formula; symmetry; method; result
Th₃Ge₂; P4/mbm; DFT-r2SCAN; "colour CIELAB (L*) 82; colour CIELAB (a*) 0.00; colour CIELAB (b*) 6; colour CIELAB (C*) 6"
Sr₂MgHfS₅; Cmc2₁; DFT-r2SCAN; "computed least direct gap 1.81 eV; computed band gap with spin-orbit coupling 1.72 eV"
Y₄In₅Ga₂; P2/m; DFT-r2SCAN; bulk modulus 60 GPa
SrZnIO6; P312; DFT-r2SCAN; computed band gap 0.00 eV
TlAg₆F₁₂; R3̄; DFT-r2SCAN; "bulk over shear modulus 5.33; longitudinal sound speed 3.62 km/s; transverse sound speed 1.40 km/s; mean sound speed 1.59 km/s; Debye temperature 191 K; minimum lattice thermal conductivity 0.58 W/(m K)"
CsFeSbCl6; C2; r²SCAN+U+rVV10; energy of formation -1.35 eV/atom
Sr₃Ag₂Au₉; Immm; DFT-r2SCAN; states at the Fermi level 0.25 per eV per atom
Ba₄GaBr₃; P2/c; r²SCAN+rVV10; site moments (Ga) 0.12 μB